Calculated properties

Formula & System & Functional & Remark & Result \\
\hline
clean molybdenum (110) surface & reaction MoO2(acac)2 → C10H13MoO6* + H* (by C-H scission; MoO2(acac)2 = bis(acetylacetonato)dioxomolybdenum) at a full inhibitor layer of acetylacetone (enol) (bound by Hacac → C5H7O2* + ½ H2; 3.3 per nm²), lateral cell area: 1.54 nm² & r2SCAN+rVV10 & an unconfirmed saddle & QTAIM charge of the reacting Mo atom at the transition state 0.23 e; QTAIM charge of the reacting C atom at the transition state -0.12 e; QTAIM charge of the reacting H atom at the transition state -0.23 e \\
bare Cu(111) & reaction MoOF4 → MoOF3* + F*, 0.88 nm² cell & r2SCAN+rVV10 & the saddle may be that of another motion & QTAIM charge of the reacting Mo atom at the transition state 2.29 e; QTAIM charge of the reacting F atom at the transition state -0.70 e \\
bare W(110) & reaction MoO2Cl2 → MoOCl2* + O* (dissociative adsorption), 1.13 nm² cell & r2SCAN+rVV10 & a structure isn't fully relaxed; the saddle covers only a later part of the step & q$_{B}$(reacting Mo, TS) 0.97 e; q$_{B}$(reacting O, TS) -1.17 e \\
amorphous SiO$_{2}$ with 4.1 OH per nm², carrying the product of O-H* + MoOF$_{4}$ → O-MoOF$_{3}$* + HF & reaction MoOF3* + H2 → MoHOF2* + HF, lateral cell area: 1.45 nm² & r2SCAN+rVV10 & one patch of a glass that a learned potential made; the slab has a lower form & QTAIM charge of the reacting Mo atom at the transition state 2.86 e; QTAIM charge of the reacting F atom at the transition state -0.64 e \\
clean ruthenium (0001) surface & reaction MoCl5 → MoCl4* + Cl* at a full inhibitor layer of pyridine (bound by pyridine → pyridine*; 2.5 per nm²), lateral cell area: 1.57 nm² & r2SCAN+rVV10 & includes a rearrangement of the surface; the inhibitors move aside, over an unknown barrier & QTAIM charge of the reacting Mo atom at the transition state 1.47 e; QTAIM charge of the reacting Cl atom at the transition state -0.53 e \\
a-HfO$_{2}$ slab with 6.7 surface OH per nm² & reaction O-H* + MoCl5 → O-MoCl4* + HCl at a full inhibitor layer of bis(dimethylamino)dimethylsilane (bound by SiMe2(NMe2)2 + H* → SiC4H12N* + C2H7N; 1.7 per nm²), less one molecule per cell,, lateral cell area: 1.19 nm² & r2SCAN+rVV10 & an unconfirmed saddle; one patch of a glass that a learned potential made & QTAIM charge of the reacting Mo atom at the transition state 2.21 e \\
amorphous Ta$_{2}$O$_{5}$ (4.7 OH/nm²) after dissociative adsorption of MoCl$_{5}$ to MoCl$_{4}$* and Cl* (one surface O transferred to Mo in the relaxed product) & reaction MoOCl4* + H2 → MoHOCl3* + HCl, lateral cell area: 1.27 nm² & r2SCAN+rVV10 & one patch of a glass that a learned potential made; the precursor's own reaction is doubtful; the reference surface relaxed to a lower form; the slab has a lower form & QTAIM charge of the reacting Mo atom at the transition state 2.16 e; QTAIM charge of the reacting Cl atom at the transition state -0.57 e \\
amorphous Al$_{2}$O$_{3}$ with 7.2 OH per nm², carrying the product of O-H* + MoOCl$_{4}$ → O-MoOCl$_{3}$* + HCl & reaction MoOCl3* + H2 → MoHOCl2* + HCl, lateral cell area: 1.11 nm² & r2SCAN+rVV10 & one patch of a glass that a learned potential made; the slab has a lower form & QTAIM charge of the reacting Mo atom at the transition state 2.49 e; QTAIM charge of the reacting Cl atom at the transition state -0.77 e \\
bare (100) face of TiN & reaction MoO2Cl2 → MoO2Cl* + Cl* at a full inhibitor layer of thiophene (bound by thiophene → C4H3S* + ½ H2; 3.9 per nm²), lateral cell area: 1.78 nm² & r2SCAN+rVV10 & an unconfirmed saddle; other bonds change too & QTAIM charge of the reacting Mo atom at the transition state 2.19 e; QTAIM charge of the reacting Cl atom at the transition state -0.62 e \\
bare C54-phase TiSi$_{2}$(001) & reaction MoO2Cl2 → MoO2Cl* + Cl* at a full inhibitor layer of acetic acid (bound by AcOH → C2H3O2* + H*; 3.2 per nm²), less one molecule per cell,, lateral cell area: 1.57 nm² & r2SCAN+rVV10 & the slab has a lower form & QTAIM charge of the reacting Mo atom at the transition state 1.40 e; QTAIM charge of the reacting Cl atom at the transition state -0.62 e \\
amorphous MoO$_{3}$ with 4.1 OH/nm² (model of the native oxide on Mo) & reaction butanal → C4H7O* + H* (as an enolate), lateral cell area: 1.46 nm² & r2SCAN+rVV10 & one patch of a glass that a learned potential made & QTAIM charge of the reacting Mo atom at the transition state 2.76 e; QTAIM charge of the reacting C atom at the transition state -0.13 e; QTAIM charge of the reacting H atom at the transition state 0.38 e \\
amorphous RuO$_{2}$ film on Ru(0001) bearing 3.8 OH/nm² (model of the native oxide on Ru) & reaction O-H* + MoF6 → O-MoF5* + HF, lateral cell area: 1.57 nm² & r2SCAN+rVV10 & a structure isn't fully relaxed; one patch of a glass that a learned potential made; the reference surface relaxed to a lower form & QTAIM charge of the reacting Mo atom at the transition state 2.99 e; QTAIM charge of the reacting F atom at the transition state -0.74 e \\
4H-SiC(0001), with one OH on each top Si atom & reaction O-H* + MoO2Cl2 → O-MoO2Cl* + HCl, 0.98 nm² cell & r2SCAN+rVV10 & on the hexagonally stacked one of this polytype's two terraces & QTAIM charge of the reacting Mo atom at the transition state 2.62 e; QTAIM charge of the reacting Cl atom at the transition state -0.60 e \\
clean platinum (111) surface & reaction MoCl5 → MoCl4* + Cl* at a full inhibitor layer of aniline (bound by aniline → aniline*; 1.8 per nm²), less one molecule per cell,, lateral cell area: 1.67 nm² & r2SCAN+rVV10 & - & QTAIM charge of the reacting Mo atom at the transition state 1.69 e; QTAIM charge of the reacting Cl atom at the transition state -0.50 e \\